Calculated properties

We ran transition-state theory on r²SCAN+rVV10 on the reaction N-H* + HfCl4 → N-HfCl3* + HCl on θ-TaN(0001), with a full layer of NH in the places of the next N (0.89 nm² cell, gas at 10 Pa) (remark: this method missed its lab check on sticking probabilities; its electronic state is in doubt) and found that its kB T² d ln k/dT for the reaction from the adsorbed state at 250 °C is 0.31 eV, its log10(ν / s⁻¹) of the reaction out of the adsorbed state at 250 °C is 13.0, its log10 of the rate constant from the adsorbed state in s⁻¹ at 250 °C is 10.0, its base-10 logarithm of the reverse rate coefficient in s⁻¹ at 250 °C is 6.9 and its lg of the reactive collision probability at the surface at 250 °C is 0.0.
When the reaction [C2H2N3]* + Ru(tmm)(CO)3 → [C2H2N3]Ru(tmm)(CO)2* + CO (Ru(tmm)(CO)3 = tricarbonyl(trimethylenemethane)ruthenium) at a full inhibitor layer of 1,2,4-triazole (bound by triazole + OH* → C2H2N3* + H2O; 3.4 per nm²) on a-SiO2 (4.1 OH/nm²) (1.45 nm² cell, gas at 10 Pa) is calculated with transition-state theory on HSE06-D3(BJ)//r²SCAN+rVV10 (remark: not checked against measurements; an unconfirmed saddle; one patch of a glass that a learned potential made; the slab has a lower form; with estimated vibrations), the kB T² d ln k/dT for the reaction from the adsorbed state at 250 °C is 1.87 eV, the log10 of the rate constant from the adsorbed state in s⁻¹ at 250 °C is -6.1, the base-10 logarithm of the reverse rate coefficient in s⁻¹ at 250 °C is 3.3 and the lg of the reactive collision probability at the surface at 250 °C is -18.9.